## hcp Ho (space group P63/mmc, #194)
DFT (LDA) results
lattice parameter a: 3.454 Å
c-axis lattice parameter: 5.408 Å
measured: a = 3.564, c = 5.631 Å (hcp, 293 K)